Calculated properties

Compound	Functional	Calculated least direct gap [eV]
CaMgGeO4 olivine	HSE06 hybrid DFT	5.60